The magnesium-sodium pair (Mg_Si–Na_i) in alpha-quartz O2Si (P3221, no. 154) (charge -1, atom: Na with 7 O at 2.14 to 2.74 Å and 1 Mg at 2.63 Å, part of the defect) was studied in PBEsol ΔSCF on r2SCAN geometries (remark: such values missed their lab check, which had only other elements), where its core-level Na 1s binding-energy shift (relative to interstitial Na at charge +1) equals -2.53 eV.